Simulation summary

* amorphous In-Zn oxide (In:Zn = 1:3), O atom (bonded to 1 In and 3 Zn; 3.63 Å from the defect) at interstitial H (charge +1; as a hydroxyl; nearest metals Zn at 2.4 Å, Zn at 2.5 Å, In at 2.6 Å, In at 2.9 Å and Zn at 2.9 Å): HSE06 on r2SCAN geometries (remark: such values missed their lab check; a learned potential made the glass; includes a lasting rearrangement of the glass; the sign means little, as η is near 1) quadrupole coupling C_Q of ¹⁷O 3.50 MHz
* amorphous indium-zinc oxide (1:2 In:Zn), Zn atom (bonded to 4 O; 3.20 Å from the defect) at interstitial H (charge -1; as H on metal; nearest metals Zn at 1.7 Å, Zn at 1.8 Å, In at 2.9 Å, Zn at 3.0 Å and Zn at 3.2 Å): LAK on r2SCAN geometries (remark: such values missed their lab check; a learned potential made the glass; usually not the lowest form at this charge) quadrupole coupling C_Q of ⁶⁷Zn 45.3 MHz
* amorphous mixed oxide of indium, gallium and zinc in the atomic proportions 1:4:1, Ga atom (bonded to 5 O; 3.12 Å from the defect) at interstitial H (charge -1; as a hydroxyl; nearest metals Zn at 2.4 Å, Ga at 2.5 Å, Zn at 2.6 Å, Ga at 2.6 Å and In at 3.1 Å): LAK on r2SCAN geometries (remark: such values missed their lab check; a learned potential made the glass; metals trap two of the electrons, and in HSE06 such forms are almost never as stable as charge +1; includes a lasting rearrangement of the glass) quadrupole coupling C_Q of ⁷¹Ga -13.1 MHz
* amorphous mixed oxide of indium, gallium and zinc in the atomic proportions 3:2:1, In atom (neighbours O at 2.12, 2.12, 2.14, 2.18 and 2.19 Å; nearest metal In at 3.10 Å; 3.3 Å from the defect) at interstitial H (charge +1; as a hydroxyl; nearest metals In at 2.4 Å, In at 2.6 Å, Ga at 3.0 Å, In at 3.1 Å and In at 3.3 Å): LAK ΔSCF on r2SCAN geometries (remark: not checked against measurements; a learned potential made the glass; without the cell's charged background, about 0.2 eV higher per unit of positive charge) core-level In 3d binding-energy shift (relative to its element's mean in the defect-free film) 0.29 eV
* Nb_Cu in CuAl2(001) (θ phase, Al-terminated, site depth 3.5 Å): RPBE on rescaled rev-vdW-DF2 geometries (remark: the same calculation in rev-vdW-DF2 missed its lab check on pure metals; a whole plane shifted sideways, so it may depend on the slab's size) substitution energy (Nb taken from solid Nb, Cu returned to solid Cu) 1.44 eV
* H interstitial close to the Si(001)/Si4O5N2 interface, 1.3 Å deep in the Si from interface 1, bonds to 1 N at charge +1 vs. 1 Si at charge -1: HSE06 (remark: one site in one model; its depth differs with its charge) net spin moment (charge state +1) 0.00 μB, length of the H atom's shortest bond, to N (charge state +1) 1.034 Å, intrinsic atomic orbital (IAO) charge of the H atom (charge state +1) 0.33 e
* C2/m β-Ga2O3 with 1.67% Ce substitution on the Ga sublattice (6.3×10²⁰ dopants/cm³), periodically repeated neutral dopants, site with 6 O neighbors, r2SCAN lattice constants of the pristine host, no SOC: r2SCAN (remark: not checked against measurements; dopant states pin the Fermi level, so the carrier count is an estimate) mean energy of the minority-spin Ce f level in the conduction band (above the valence band edge) 5.28 eV, bottom of the minority-spin Ce f level in the conduction band (above the valence band edge) 5.04 eV, top of the minority-spin Ce f level in the conduction band (above the valence band edge) 5.86 eV, filling of the minority-spin Ce f level in the conduction band 0.0 %, share on Ce of the minority-spin Ce f level in the conduction band 86 %
* clean Ta(110) single-crystal surface, ordered monolayer of the phosphonic acid C12H24F3O3P (R-PO(OH)2 → RPO3H* + ½ H2, R = 12,12,12-trifluorododecyl), packing density 3.26 molecules/nm², 1 per supercell: optB88-vdW on rev-vdW-DF2 geometries (remark: not checked against measurements) reaction energy per molecule (from the uncoated surface and the gas, negative if favourable) -4.81 eV
* amorphous gallium-zinc oxide (1:2 Ga:Zn), O atom (bonded to 1 Ga and 2 Zn; to 1 Ga and 3 Zn without the defect; 3.20 Å from the defect) at an O vacancy holding one H (charge +1; as H on metal; the missing O was bonded to 4 Zn; nearest metals Zn at 1.7 Å, Zn at 1.9 Å, Zn at 2.1 Å, Zn at 2.4 Å and Zn at 3.4 Å): r2SCAN (remark: not checked against measurements; a learned potential made the glass; without the cell's charged background, about 0.2 eV higher per unit of positive charge; with the core hole its sign may differ) initial-state O 1s binding-energy shift (relative to its element's mean in the defect-free film) -0.05 eV, initial-state O 1s binding-energy shift (relative to the same atom without the defect) -0.16 eV
* Hf(OH)3-OHf(OH)3 + H2C2O4 Hf-O bond-cleavage step in water, on a cluster model of HfO2, 3 extra explicit H2O, [etchant] = 1 M, incoming ligand coordinates to the metal first: PBE0-D3(BJ)/SMD//B3LYP-D4 (remark: this method missed its lab check; in ωB97M-V/SMD it lies below a neighboring minimum, so is no barrier from that side; includes the metal's uptake of water; the metal may hold too few waters; forms with a further bridge, which can be much lower, were left out) Gibbs energy of the first transition state relative to the separated reactants (Hf-O forms, 25 °C) -87.4 kJ/mol
* Ti5Si3 in P63/mcm, Mn5Si3-type crystal, [0001] tensile test, cell otherwise free to relax: RPBE (remark: past the first instability in r2SCAN) true tensile stress (at 10% tensile strain) 17.3 GPa, true tensile stress (at 12.5% tensile strain) 19.6 GPa, true tensile stress (at 15% tensile strain) 21.2 GPa, true tensile stress (at 17.5% tensile strain) 22.2 GPa, true tensile stress (at 20% tensile strain) 22.7 GPa, true tensile stress (at 22.5% tensile strain) 22.8 GPa
* ordered Hf0.5Zr0.5O2 in Pc, complex formed by Sc at the Hf position and F at the O position (Sc_Hf–F_O), ordered alloy, ground-state structure in each charge state: HSE06 (remark: the supercell may bias an open shell's anisotropy; its two charges lie on unlike sites or axes; it may have changed its form; a charge isn't stable at this strain; not checked against measurements) transition level above the valence band top at -2% biaxial strain in the (001) plane (-1/-2) 5.370 eV